At the PET-OMat-S (machine-learned potential) level, the (100) surface of tetragonal silver indium diselenide in P4/nmm, #129 (5.9 Å thick) shows a surface energy σ of 0.40 J m⁻².